Q: What does r²SCAN give for Al2B5 (Cmcm)?
A: The energy of formation is -0.04 eV per atom.

Task: estimate the r²SCAN result for CaSiO₃ (R3̄).
Answer: energy of formation -3.22 eV per atom
Experiment gives CaSiO3 (triclinic, P-1) a formation enthalpy of -1635 kJ/mol.

Task: estimate the r²SCAN result for VCuSi (Pnma).
Answer: energy of formation -0.31 eV per atom

Task: estimate the r²SCAN result for MgMo₂O₇ (P1̄).
Answer: energy of formation -2.25 eV per atom

Q: What does r²SCAN give for LaFe₄Al₈ (P1)?
A: The energy of formation is -0.31 eV per atom.

Task: estimate the r²SCAN result for BaRh₂SiS₆ (P1).
Answer: energy of formation -1.03 eV per atom

Q: What does r²SCAN+rVV10 give for GdNbSiN₄ (C2/c)?
A: The energy of formation is -1.40 eV per atom.

Q: What does r²SCAN+U+rVV10 give for NiFe₂Cl₆ (I4̄2d)?
A: The energy of formation is -1.15 eV per atom.

Task: estimate the r²SCAN+rVV10 result for BiAuO(SO₄) (P1̄).
Answer: energy of formation -1.17 eV per atom

Task: estimate the r²SCAN result for LiBe₃O(BO₃)(CO₃) (P1).
Answer: energy of formation -2.42 eV per atom

Q: What does r²SCAN+rVV10 give for Sn₂GeAs₄ (P1̄)?
A: The energy of formation is -0.05 eV per atom.

Task: estimate the r²SCAN result for Ca₃CrO₄ (Pmmm).
Answer: energy of formation -2.87 eV per atom

Task: estimate the r²SCAN result for GdCuCr₄S₈ (F4̄3m).
Answer: energy of formation -1.14 eV per atom

Task: estimate the optB86b-vdW result for BiInTe (P3̄m1).
Answer: energy of formation 0.03 eV per atom

Q: What does r²SCAN give for Ba₂Al₂Te₅ (Pbca)?
A: The energy of formation is -1.30 eV per atom.

Q: What does r²SCAN give for BaGe₂O₄ (P2₁2₁2₁)?
A: The energy of formation is -2.13 eV per atom.